Formula & Space group & Theory & Remark & Formation energy from the elements [eV per atom] \\
\hline
Zn6HgMgS8 & P3m1, no. 156 & PBEsol & - & -0.79 \\
ZnCdSi2O6 & R3, no. 146 & PW91 & doubtful: it includes the strain energy of another functional's geometry & -2.03 \\
Ag4BaPSb & R3m, no. 160 & PBE & doubtful: it includes the strain energy of another functional's geometry & -0.28 \\
Ge2SbInS5 & P3m1, no. 156 & r2SCAN+rVV10 & - & -0.41 \\